Simulation summary

## ScGe₂SbSeS₄ (Cm, #8)
HSE06 results
theoretical smallest direct gap: 1.250 eV